{"compound": "6H-perovskite LiBa3Ru2O9", "method": "r2SCAN meta-GGA", "remark": "not the ground state; doubtful: it includes the strain energy of another functional's geometry", "formation energy [eV per atom]": -2.15}
{"compound": "TeSe", "space_group": "P4/mmm", "system": "ε = -2.25% along [110], all other strain components zero", "method": "PBEsol+SOC", "average DOS within approximately ±0.2 eV of the Fermi level [states/eV per atom]": 0.535, "Fermi velocity averaged over the Fermi surface [10⁵ m/s]": 13.63, "longitudinal stress in uniaxial tension (+) or compression (−) [GPa]": -2.946}